DFT results

vdW-DF-C09 run on monoclinic CrSb3Se4S4 in C2/m, monoclinic (remark: doubtful: it includes the strain energy of another functional's geometry) finished: ΔE_mix vs. R-3m CrSb3S8 and R-3m CrSb3Se8 = 2.111 meV per atom